First-principles data

Crystal & Symmetry & Case & Functional & Remark & Result \\
\hline
the reaction NH3* + O* → NH2* + OH* on Ir(100) & - & - & rev-vdW-DF2 & not checked against measurements & ΔE$_{rxn}$ (species adsorbed separately) -0.37 eV \\
zinc adatom on gold (100) & - & - & DFT (PBEsol) & the same calculation in r2SCAN+rVV10 missed its lab check on metal adatoms & ΔE$_{ads}$ from the free atom (negative = exothermic) -1.981 eV \\
amorphous In-Ga-Zn oxide (In:Ga:Zn = 3:2:1) & - & Zn atom (neighbours O at 1.92, 1.95, 2.03, 2.05 and 2.37 Å; nearest metal Ga at 2.88 Å), defect-free, quenched sample 8 & DFT (r2SCAN) & not checked against measurements; a learned potential made the glass & ΔE$_{B}$(Zn 1s, initial state) with respect to the pristine-film Zn average -0.16 eV \\
4H-SiC & P6$_{3}$mc, no. 186 & B$_\text{C}$-Si$_\text{C}$ associate, 4H polytype, charge 0, spin 1/2, on the quasi-cubic site of C and the quasi-cubic site of C, about C1 symmetry, nucleus: Si with 4 C at 1.88 to 1.89 Å, 4.78 Å from the atom with the most spin & DD-PBE0 on HSE06 geometries & - & Voronoi spin population of the atom 0.011 electrons \\
Cl-covered Ni(111) (1.2 Cl atoms per nm² on the terrace) & - & etch step *NiCl + *Cl → NiCl2(g) (the Ni is an adatom, and takes Cl from the terrace), simulation cell with a 0.83 nm² cross-section parallel to the surface & r²SCAN+rVV10 & not checked against measurements & reaction energy excluding product desorption -0.05 eV \\
amorphous indium-zinc oxide (1:3 In:Zn) & - & O atom (bonded to 2 In and 2 Zn; 3.21 Å from the defect) at interstitial H (charge -1; as a hydroxyl; nearest metals Zn at 2.4 Å, Zn at 2.4 Å, Zn at 2.7 Å, Zn at 2.8 Å and Zn at 2.9 Å) & LAK on r²SCAN geometries & such values missed their lab check; a learned potential made the glass; it may ionize in a larger cell; metals trap two of the electrons, and in HSE06 such forms are almost never as stable as charge +1; includes a lasting rearrangement of the glass & C_Q(¹⁷O) -1.99 MHz \\
In-Ga-Zn oxide (amorphous, 2:3:1 metal atomic ratio) & - & O atom (bonded to 1 In, 2 Ga and 1 Zn; 2.79 Å from the defect) at interstitial H (charge -1; as H on metal; nearest metals Ga at 1.7 Å, In at 1.9 Å, Ga at 2.8 Å, Ga at 3.0 Å and Ga at 3.0 Å) & DFT (r2SCAN) & such values missed their lab check; a learned potential made the glass; usually not the lowest form at this charge & C_Q(¹⁷O) 3.45 MHz; electric field gradient asymmetry parameter 0.56 \\
cubic Y$_{2}$O$_{3}$ & - & F$_\text{O}$-Ge$_\text{Y}$ associate, charge -1, spin 1/2, on the Y site with 6 O at a mean 2.28 Å, about C1 symmetry, nucleus: O with 3 Y at 2.13 to 2.22 Å, 3.39 Å from the atom with the most spin & hybrid DFT (HSE06) & - & smallest-magnitude principal value of the ¹⁷O hyperfine tensor -8.92 MHz; oxygen-17 hyperfine interaction tensor eigenvalue with the middle absolute value -8.99 MHz; largest-magnitude principal value of the ¹⁷O hyperfine tensor -14.5 MHz; core-polarization contribution to the ¹⁷O isotropic hyperfine coupling constant 1.25 MHz \\
gas-phase addition reaction of WO$_{2}$Cl$_{2}$ with HF giving WO(OH)Cl$_{2}$F & - & - & ωB97X-D3(BJ) & - & molar activation entropy from infinitely separated reactants along the singlet reaction path at 1 bar and 298 K -144.2 J/(mol K); zero-point vibrational energy contribution to the enthalpy of activation from separated reactants along the singlet path 0.1 kJ/mol \\
SrF$_{2}$(111) facet & - & ligand transfer F* + AlCl(CH3)2 → CH3* + AlFCl(CH3), which hands CH3 to a top Sr atom (originally bonded to 7 F), simulation cell with a 1.29 nm² cross-section parallel to the surface & HSE06-D3(BJ)//r²SCAN+rVV10 & r2SCAN+rVV10 missed its lab check on barriers; a higher saddle may lie on the way & intrinsic barrier from the adsorbed state 2.53 eV; transition state energy with respect to the separated reactants 0.42 eV; reverse activation energy from the adsorbed products 1.48 eV; overall barrier height with desorption, max(E$_{j}$ − E$_{i}$) for state j after state i 3.29 eV \\
TaSi2 & P6222 & Y migration by the vacancy mechanism, on Ta's site, paired with a vacancy of Ta & PBEsol on r²SCAN geometries & the same calculation in r2SCAN missed its lab check; an upper bound & activation energy for diffusion with a frozen-in vacancy concentration 5.56 eV \\
SiO$_{2}$(101) surface (α-cristobalite) bearing 4.9 OH/nm² as single silanols & - & reaction O-SiH2(NHtBu)* + H2O + H2O → O-SiH2(OH)* + tBuNH2 + H2O (co-reactant's ligand exchange; following O-H* + SiH2(NHtBu)2 → O-SiH2(NHtBu)* + tBuNH2; the grafted Si is bonded to one O of the surface), cell cross-section 1.63 nm² parallel to the surface & ωB97M-V//r²SCAN+rVV10 & r2SCAN+rVV10 missed its lab check on barriers; a higher saddle may lie on the way; a lower path may exist & kinetic barrier, largest minimum-to-TS energy rise 0.92 eV; E$_{TS}$ relative to separated reactants -0.21 eV; reverse activation barrier, largest minimum-to-saddle rise 1.05 eV \\
bare Ag(111) & - & surface Ag atom (bonded to 9 Ag, and to Ti of the adsorbate; 0.1 Å below the adsorbate-free surface's top heavy atom) beside the adsorbed product of the step TiCl4 → TiCl3* + Cl*, coverage 0.87 per nm² & PBEsol ΔSCF on r²SCAN+rVV10 geometries & its lab check passed, but had no case like this; the product may have lower forms & binding energy of the Ag 3d5/2 photoemission line (zero at the Fermi level, calibrated using one measured line) 368.40 eV; Ag 3d5/2 relative binding energy (substrate line set to zero) 0.09 eV \\
InSb (F-43m) at a substitutional Be doping level of 4.5×10²⁰ cm⁻³ (In-site dopant fraction x = 3.12%) & - & ordered neutral dopants, r2SCAN+rVV10 lattice parameters of the pristine host, spin-orbit coupling neglected & TASK on r²SCAN geometries & not checked against measurements & hole–dopant scattering potential (rms matrix element × cell volume) for states 0.48 Å⁻¹ apart and 0.25 eV from the band edge 44 eV Å³ \\
reaction Cu(P(CH3)3)(acac)* → Cu(CH3C(O)CHC(CH2)O)(P(CH3)3)* + H* on Al/Cu-terminated θ-CuAl2(101) & - & acac: acetylacetonate & RPBE//rev-vdW-DF2 & only an estimate, as no saddle converged & activation barrier relative to the adsorbed reactant 1.07 eV; E$_{TS}$ − E(gas-phase reactant) 0.18 eV \\
atomic P on the Si/Ti-terminated C54-TiSi2(131) surface & - & a < b < c, areal density 1.4 P nm⁻², lowest-energy site & RPBE on rescaled rev-vdW-DF2 geometries & the same calculation in rev-vdW-DF2 missed its lab check on pure metals & E$_{ads}$(P) vs. PH$_{3}$(g) − 3/2 H$_{2}$(g) (exothermic if < 0) -1.36 eV \\
GeS$_{2}$ (amorphous) & - & reaction Ge-S + HBr → Ge-Br + H-S of one molecule with one Ge-S bond, 3-bond average, typical sites & r²SCAN on r²SCAN+rVV10 geometries & the same calculation in r2SCAN+rVV10 missed its lab check on reaction energies; a learned potential made the glass & reaction energy relative to the gas-phase molecule and the pristine glass (negative = exothermic) 0.26 eV \\
Sn at the (21$\bar{3}$1) twin boundary in hcp Ru & - & lowest-energy site, one solute atom per 0.93 nm² & DFT (r2SCAN) & - & d$_{min}$(Sn-Ru) at the Sn solute 2.58 Å; Bader charge on the Sn solute atom 0.59 e; Sn solute Voronoi volume 17.1 Å^3 \\
the second transition state in the aqueous cleavage of the Si-O bond of SiF3-OHf(OH)3 (a cluster model of a silicate of Hf) by H3PO4 & - & 3 further explicit waters, etchant at 1 mol/L, associative path; at this point: H transfer & ωB97M-V/SMD//B3LYP-D4 & - & Si-O Wiberg bond order (bond to the leaving group) 0.68; IAO partial charge of the central Si 2.01 e; net atomic charge of the leaving O from IAO population analysis -0.91 e \\
monoclinic Ga$_{2}$O$_{3}$ & - & P$_\text{O}$ center, 3-coordinate O site, mean O–Ga bond length 1.91 Å, spin-only moments 0 μB (charge +1) and 1 μB (charge 0), charge +1 in a higher-lying local minimum & DD-r²SCAN & a lower electronic state was found; one charge is never the lowest (negative U); from an extrapolated curve; such values missed their lab check & E$_{rel}$ (q = 0, from the q = +1 geometry) 2.70 eV \\
clean anatase TiO$_{2}$ (001) slab & - & etch step *TiCl + HCl(g) → *TiCl-Cl + H (on 1 O) (HCl splitting its H-Cl bond; once the site has reacted with 1 HCl), simulation cell with a 1.28 nm² cross-section parallel to the surface & r²SCAN+rVV10 & the saddle covers only a later part of the step; the surface is metastable, as it has a lower form & interatomic Ti-Cl distance in the activated complex (bond made by the reaction) 2.66 Å; interatomic Cl-H distance in the activated complex (bond cleaved by the reaction) 1.37 Å; lower bound on the imaginary frequency of the first-order saddle point 206 1/cm \\
amorphous Si$_{3}$N$_{4}$ functionalized with NH$_{2}$ (4.3/nm²) and NH (4.3/nm²) & - & etch step (*N)2(*NH)SiF + HF(g) + NH3(g) → (*N)(*NH)SiF2 + *NH + NH3(g) (HF breaking the Si-N back bond (to *N), with NH3 as the proton's relay), fourfold-coordinated Si, initially 1.61 Å from F and 1.70/1.78/1.82 Å from its N neighbors, 1.78 Å bond dissociates, 1.16 nm² simulation cell & rev-vdW-DF2//r²SCAN+rVV10 & not checked against measurements; one patch of a glass that a learned potential made; one site of one small amorphous model; the surface is metastable, as it has a lower form & E$_{coads}$ (both molecules before reaction, negative when bound) -1.47 eV; ΔE on going from isolated reactants to isolated products at the preferred site among those tested -1.90 eV \\
p(2×2) asymmetric-dimer phase of clean Si$_{0.5}$Ge$_{0.5}$(100) & - & F atom (bonded to Si of the surface; one of 2 alike) of reacted F2 (split into 2 × F (on Si)), surface coverage 0.82 nm⁻² & PBEsol ΔSCF on r²SCAN+rVV10 geometries & not checked against measurements; one random arrangement of the alloy; other products may be lower & F 1s BE shift (reference: F attached to F in F$_{2}$ vapor) -6.81 eV \\
the gas-phase silylation ZrCl4 + Si2Cl6 → Zr(SiCl3)Cl3 + SiCl4 & - & - & r²SCAN-D4//ωB97X-D3(BJ) & not checked against measurements; an atom bridges the metal and another atom in the product & ΔH$_{r}$(T = 298 K) 103.0 kJ/mol \\
gas-phase dissociation TeH(NEt2) → Te(NEt2) + H & - & - & r²SCAN-D4//ωB97X-D3(BJ) & not checked against measurements & bond dissociation energy D_0 2.38 eV \\
the gas-phase protolysis Ir(EtCp)(CO)2 + N2H4 → Ir(NH2NH)(CO)2 + EtCpH & - & EtCpH: 1-ethylcyclopentadiene & transition-state theory with Eckart tunneling on ωB97M-V//ωB97X-D3(BJ) & this method missed its lab check on rates & base-10 logarithm of the high-pressure-limit probability of reaction per collision at 100 °C -21.7; base-10 logarithm of the high-pressure-limit probability of reaction per collision at 200 °C -18.4; base-10 logarithm of the high-pressure-limit probability of reaction per collision at 300 °C -16.1; base-10 logarithm of the high-pressure-limit probability of reaction per collision at 400 °C -14.5 \\
Ta2AlC & P63/mmc & Cd migration by the vacancy mechanism, on Al's site, paired with a vacancy of Al & PBEsol on r²SCAN geometries & the same calculation in r2SCAN missed its lab check; diffusion in real samples may be far faster & activation energy for diffusion including the vacancy formation energy relative to bulk aluminum 3.74 eV \\
hexafluorobutadiene adsorbed on hydroxylated monoclinic HfO2(001), with 7.6 bridging OH per nm² & - & coverage 0.95 per nm², reacted: C4HF6 (with H from the surface, on Hf and O) & HSE06-D3//r²SCAN+rVV10 & not checked against measurements; other products may be lower & adsorption energy with surface reaction, referenced to the gas-phase molecule (exothermic negative) -1.46 eV \\
hydroxylated ($\bar{1}$11) surface of monoclinic ZrO$_{2}$ with 4.5 bridging OH groups per nm² & - & surface Zr atom (bonded to 6 O, and to O of the adsorbate; 1.6 Å below the adsorbate-free surface's top heavy atom) beside intact adsorbed N2O, surface coverage 0.75 nm⁻² & r²SCAN+rVV10 & - & smallest bonded Zr–O distance 2.00 Å; max. Zr-O bond distance 2.32 Å; Zr–O(ads) bond length 2.60 Å \\
amorphous Ga-Zn oxide (Ga:Zn = 1:2) & - & 48 Zn atoms, defect-free, quenched sample 3 & HSE06 on r²SCAN geometries & such values missed their lab check; a learned potential made the glass & mean absolute ⁶⁷Zn NQCC (C_Q) over all Zn nuclei 22.1 MHz; mean absolute ⁶⁷Zn C_Q of the 38 ZnO4 sites 22.8 MHz; mean absolute ⁶⁷Zn C_Q of the 10 ZnO5 sites 19.7 MHz \\
wurtzite GaN & - & H$_\text{i}$-N$_\text{i}$ associate, spin state with total moment 1 μB for defect charge +1 and 0 μB for defect charge 0 & HSE06 + one-dimensional multiphonon theory & depends on where the coupling is taken; such values missed their lab check badly, and real capture can be far faster & direct nonradiative multiphonon hole capture cross section at T = 300 K, initial charge state 0 3.9e-17 cm²; direct nonradiative multiphonon hole capture cross section at T = 150 K, initial charge state 0 2.2e-17 cm²; direct nonradiative multiphonon hole capture cross section at T = 450 K, initial charge state 0 6.9e-17 cm²; hole capture coefficient C$_{p}$ at 300 K by direct multiphonon capture, initial charge state 0 3.9e-10 cm³/s; activation energy of the hole capture cross section near 300 K for charge state 0 0.03 eV \\
corundum (Al$_{2}$O$_{3}$) & - & C$_\text{O}$-C$_\text{O}$ associate, charge state +1, C1 symmetry & DFT (r2SCAN) & - & C-C bond distance at the defect site 1.328 Å; total magnetic moment (spin contribution) 1 μB \\